First-principles data

P impurity at the Σ19 (331)/[11̄0] symmetric tilt boundary of fcc Cu, substitutional at Cu site, 3.59 solute atoms/nm²; PBEsol + Landauer transport (remark: the same calculation in r2SCAN missed its lab check on pure metals' clean boundaries; may not be converged); excess specific resistance relative to the clean boundary: 0.177 fΩ m²; RA: 0.429 fΩ m²; mean electron reflectance: 33.2 %; Landauer conductance divided by cross-sectional area: 0.7730 ×10¹⁵ S/m²
Co at the Σ3 (112)[1-10] symmetric tilt grain boundary in fcc Rh, substituting for Rh, 5.65 solute atoms per nm²; PBEsol + Landauer transport (remark: the same calculation in r2SCAN missed its lab check on pure metals' clean boundaries; the functionals differ widely on the added resistance; what a magnetic solute adds depends strongly on the functional; may not be converged); excess specific resistance relative to the clean boundary: 0.030 fΩ m²; RA: 0.415 fΩ m²; mean electron reflectance: 48.8 %; Landauer conductance divided by cross-sectional area: 1.175 ×10¹⁵ S/m²
Al at the Σ5 symmetric tilt GB in bcc W with boundary plane (310) and tilt axis [001], substitutional at W site, 1.26 solute atoms/nm²; r2SCAN + Landauer transport (remark: this method missed its lab check on pure metals' clean boundaries; may not be converged); excess specific resistance relative to the clean boundary: 0.16 fΩ m²; RA: 1.30 fΩ m²; mean electron reflectance: 53.0 %; Landauer conductance divided by cross-sectional area: 0.4088 ×10¹⁵ S/m²